Crystal	Case	Theory	Remark	Result
an isolated pair of neutral Al and Nb atoms	lowest electronic state found, head-on collision, by centre-of-mass energy	scalar-relativistic CCSD(T)	not checked against measurements	internuclear separation at closest approach for E = 30 eV 1.290 Å; internuclear separation at closest approach for E = 100 eV 1.010 Å; internuclear separation at closest approach for E = 3000 eV 0.3368 Å
the gas-phase dissociative electron attachment e⁻ + ZrOBr2 → ZrOBr⁻ + Br	-	ωB97M-V//ωB97X-D3(BJ)	not checked against measurements; spin-contaminated	thermodynamic threshold energy at 0 K 2.81 eV